DFT results

Q: What does HSE give for a hafnium monovacancy complexed with a silicon-for-hafnium substitution (V_Hf–Si_Hf) in ferroelectric orthorhombic hafnium(IV) oxide (ground-state configuration along the migration path) (remark: a rival form or path lies close; not checked against measurements)?
A: The lowest of the three principal elastic dipole components, charge -4, Fermi level pinned to the VBM (positive = lattice dilation) is 12.1 eV, the intermediate principal value of the force dipole tensor (elastic dipole, positive for dilation of the crystal) in the -4 charge state, EF at the valence band top is 18.0 eV and the most positive principal value of the elastic dipole tensor for charge state -4, Fermi level pinned at the VBM (positive for an expansive defect) is 24.8 eV.

Task: estimate the r²SCAN result for a nickel-for-aluminum substitution (Ni_Al) in L12 scandium trialuminide (remark: not checked against measurements).
Answer: algebraically smallest eigenvalue of Pij, the elastic dipole tensor (positive if the crystal expands) -4.7 eV, second-largest principal component of the elastic dipole tensor (positive if the defect expands the lattice) -2.7 eV and largest eigenvalue of the defect force-dipole tensor (positive when the defect expands the lattice) -2.7 eV

Task: estimate the r²SCAN result for gallium at a substitutional site complexed with gallium at a substitutional site (Ga_Si–Ga_Si) in diamond cubic elemental silicon (ground-state structure at each charge state q) (remark: the pair may not be bound).
Answer: lowest of the three principal elastic dipole components, charge -2, Fermi level pinned to the VBM (positive = lattice dilation) 3.1 eV, intermediate principal value of the force dipole tensor (elastic dipole, positive for dilation of the crystal) in the -2 charge state, EF at the valence band top 3.4 eV and most positive principal value of the elastic dipole tensor for charge state -2, Fermi level pinned at the VBM (positive for an expansive defect) 3.4 eV

Q: What does DD-r2SCAN give for Pd on Zr's site in monoclinic ZrO2 (space group P21/c) (in its lowest form at each charge) (remark: not checked against measurements)?
A: The lowest principal value of the force dipole tensor at defect charge q = 0 (positive when it dilates the crystal) is -12.1 eV, the second-largest principal component of the elastic dipole tensor for charge state 0 (positive if the defect expands the lattice) is -2.1 eV and the largest principal value of the elastic dipole tensor in charge state 0 (positive for lattice expansion) is 3.3 eV.

Q: What does DD-r2SCAN give for interstitial H in Cu2O (space group Pn-3m) (in the lowest form on its migration path) (remark: not checked against measurements)?
A: The lowest of the three principal elastic dipole components, charge +1, Fermi level pinned to the VBM (positive = lattice dilation) is 0.3 eV, the intermediate principal value of the force dipole tensor (elastic dipole, positive for dilation of the crystal) in the +1 charge state, EF at the valence band top is 0.3 eV and the most positive principal value of the elastic dipole tensor for charge state +1, Fermi level pinned at the VBM (positive for an expansive defect) is 1.8 eV.

Task: estimate the r²SCAN result for a selenium-for-oxygen substitution (Se_O) in beta-gallium sesquioxide (ground-state structure at each charge state q) (remark: not checked against measurements).
Answer: lowest principal value of the force dipole tensor at defect charge q = 0 (positive when it dilates the crystal) 14.7 eV, second-largest principal component of the elastic dipole tensor for charge state 0 (positive if the defect expands the lattice) 16.8 eV and largest principal value of the elastic dipole tensor in charge state 0 (positive for lattice expansion) 23.1 eV

Q: What does r²SCAN give for a beryllium-for-indium substitution (Be_In) in bixbyite diindium trioxide (ground-state structure at each charge state q) (remark: not checked against measurements)?
A: The lowest of the three principal elastic dipole components, charge -1, Fermi level pinned to the VBM (positive = lattice dilation) is -11.9 eV, the intermediate principal value of the force dipole tensor (elastic dipole, positive for dilation of the crystal) in the -1 charge state, EF at the valence band top is -6.4 eV and the most positive principal value of the elastic dipole tensor for charge state -1, Fermi level pinned at the VBM (positive for an expansive defect) is -2.1 eV.

Q: What does r²SCAN give for hydrogen in an interstitial position complexed with a carbon-for-silicon substitution (H_i–C_Si) in beta-trisilicon tetranitride (space group P63/m) (ground-state structure at each charge state q) (remark: not checked against measurements)?
A: The lowest of the three principal elastic dipole components, charge -1, Fermi level pinned to the VBM (positive = lattice dilation) is -15.4 eV, the intermediate principal value of the force dipole tensor (elastic dipole, positive for dilation of the crystal) in the -1 charge state, EF at the valence band top is -4.6 eV and the most positive principal value of the elastic dipole tensor for charge state -1, Fermi level pinned at the VBM (positive for an expansive defect) is 5.1 eV.

Task: estimate the HSE result for a zinc monovacancy complexed with an oxygen monovacancy (V_Zn–V_O) in InGaZnO4 (indium gallium zinc oxide) (space group P2/m) (cation-ordered supercell, global-minimum configuration found per charge state) (remark: not checked against measurements).
Answer: lowest principal value of the force dipole tensor at defect charge q = 0 (positive when it dilates the crystal) -3.3 eV, second-largest principal component of the elastic dipole tensor for charge state 0 (positive if the defect expands the lattice) 0.9 eV and largest principal value of the elastic dipole tensor in charge state 0 (positive for lattice expansion) 6.6 eV

Task: estimate the r²SCAN result for hydrogen in an interstitial position complexed with a germanium-for-gallium substitution (H_i–Ge_Ga) in wurtzite gallium mononitride (space group P63mc) (ground-state structure at each charge state q) (remark: the pair may not be bound; not checked against measurements).
Answer: lowest of the three principal elastic dipole components, charge +2, Fermi level pinned to the VBM (positive = lattice dilation) 7.3 eV, intermediate principal value of the force dipole tensor (elastic dipole, positive for dilation of the crystal) in the +2 charge state, EF at the valence band top 9.6 eV and most positive principal value of the elastic dipole tensor for charge state +2, Fermi level pinned at the VBM (positive for an expansive defect) 10.1 eV

Task: estimate the r²SCAN result for an aluminum monovacancy complexed with a fluorine-for-oxygen substitution (V_Al–F_O) in theta-aluminum(III) oxide (ground-state structure at each charge state q) (remark: the supercell may bias an open shell's anisotropy; not checked against measurements).
Answer: lowest principal value of the force dipole tensor at defect charge q = 0 (positive when it dilates the crystal) -12.0 eV, second-largest principal component of the elastic dipole tensor for charge state 0 (positive if the defect expands the lattice) -0.3 eV and largest principal value of the elastic dipole tensor in charge state 0 (positive for lattice expansion) 3.7 eV

Task: estimate the DD-r2SCAN result for Al on La's site in hexagonal La2O3 (space group P-3m1) (in its lowest form at each charge) (remark: the supercell may bias an open shell's anisotropy; unreliable, as a carrier is only weakly bound; not checked against measurements).
Answer: lowest of the three principal elastic dipole components, charge -1, Fermi level pinned to the VBM (positive = lattice dilation) -8.0 eV, intermediate principal value of the force dipole tensor (elastic dipole, positive for dilation of the crystal) in the -1 charge state, EF at the valence band top -6.9 eV and most positive principal value of the elastic dipole tensor for charge state -1, Fermi level pinned at the VBM (positive for an expansive defect) 1.4 eV